Within r2SCAN+rVV10, FrGdZnPo3 (Cmcm) is found to have a mean Bader basin volume V_Bader of Fr of 44.3 Å^3, a mean Bader basin volume V_Bader of Gd of 19.4 Å^3, a mean Bader basin volume V_Bader of Zn of 18.3 Å^3 and a mean Bader basin volume V_Bader of Po of 50.6 Å^3. InTa2Se2S2 (Imm2) was studied in DFT-r2SCAN, where its bulk modulus B0 equals 49 GPa.